DFT results

formula, symmetry, case, method, remark, result
hafnium cobalt germanide (HfCo6Ge6), P6/mmm, r2SCAN-optimized geometry, LAK + Boltzmann transport with a constant relaxation time, the same calculation in r2SCAN missed its lab check on Hall coefficients for a constant mean free path; so anisotropic that a polycrystal's value can lie far from the mean, ordinary weak-field Hall coefficient at 295 K (negative if electron-like) (field along a) 2.18 ×10⁻¹⁰ m³/C; ordinary weak-field Hall coefficient at 295 K (negative if electron-like) (field along c) 5.46 ×10⁻¹⁰ m³/C; ordinary weak-field Hall coefficient at 295 K (negative if electron-like) (averaged over directions) 3.27 ×10⁻¹⁰ m³/C
hydroxylated α-Al2O3(0001) (15.3 bridging OH/nm²), -, "C atom (in C7H9Ru; bonded to 2 H and 2 C) of the adsorbed product of the step O-H* + Ru(EtCp)2 → O-Ru(EtCp)* + EtCpH, surface coverage 0.73 nm⁻²", r2SCAN ΔSCF on r2SCAN+rVV10 geometries, not checked against measurements; the product may have lower forms, core-level C 1s binding-energy shift (relative to C bonded to 2 H and 2 C in gaseous Ru(EtCp)2) -1.01 eV; initial-state part of the C 1s shift (relative to C bonded to 2 H and 2 C in gaseous Ru(EtCp)2) -0.32 eV; final-state (screening) part of the C 1s shift (relative to C bonded to 2 H and 2 C in gaseous Ru(EtCp)2) -0.69 eV
the first intermediate in the aqueous cleavage of the Si-O bond of SiF3-OPO(OH)2 (a cluster model of phosphosilicate glass) by HF2⁻, -, "3 further explicit waters, etchant at 1 mol/L, associative path; at this point: adduct", B3LYP-D4/C-PCM, -, Si-O distance (bond to the leaving group) 1.644 Å
reaction Ti(cyclo[CCHCHCHCHCH])(C6H6)* → Ti(C6H6)* + cyclo[CCHCHCHCHCH]* on Al-terminated γ-TiAl(110), -, -, r2SCAN+rVV10//rev-vdW-DF2, this method puts whole depositions too far uphill; the energy of spin polarization is rev-vdW-DF2's; the slab's lower magnetic state isn't used, reaction energy (each species adsorbed separately) -0.13 eV
amorphous InGaZnO4 of low density (4.75 g/cm³), -, "O atom (bonded to 2 In, 1 Ga and 1 Zn; 2.91 Å from the defect) at an O vacancy (charge 0; the missing O was bonded to 3 In and 1 Ga; nearest metals In at 1.6 Å, In at 2.2 Å, In at 2.5 Å, Ga at 2.6 Å and Zn at 3.4 Å)", r2SCAN, not checked against measurements; a learned potential made the glass; with the core hole its sign may differ, initial-state O 1s binding-energy shift (relative to its element's mean in the defect-free film) 0.25 eV; initial-state O 1s binding-energy shift (relative to the same atom without the defect) 0.29 eV
gaseous Htfac, -, name: trifluoroacetylacetone (enol), ωB97M-V//ωB97X-D3(BJ), -, vertical ionization energy 9.94 eV; adiabatic electron affinity 0.78 eV
CH4 on Ru(0001), -, -, rev-vdW-DF2, this method missed its lab check on binding energies, harmonic free energy of adsorption at 10 Pa (200 °C) 0.66 eV; harmonic free energy of adsorption at 10 Pa (300 °C) 0.81 eV; harmonic free energy of adsorption at 10 Pa (400 °C) 0.96 eV
the reaction CH2NH* → CH2N* + H* on Al-terminated Al3Ti(110), -, -, optB88-vdW//rev-vdW-DF2, not checked against measurements, reaction energy (each species adsorbed separately) -0.41 eV